{"compound": "B6 Co2 Hf1 Ti1", "space_group": "Amm2, orthorhombic", "system": "1 + 1 superlattice", "method": "r2SCAN meta-GGA", "mass density [g/cc]": 7.864, "average nearest-neighbor distance [angstrom]": 1.940, "a-axis lattice constant [angstrom]": 3.053, "unit-cell edge length b [angstrom]": 3.215, "cell parameter along the c axis [angstrom]": 17.60, "average distance between Ti and its 12 nearest neighbours [angstrom]": 2.390}
{"compound": "Al1 In1 Se2", "space_group": "P4/mmm, tetragonal", "system": "1 + 1 superlattice", "method": "DFT (PBEsol)", "B_0 [GPa]": 65}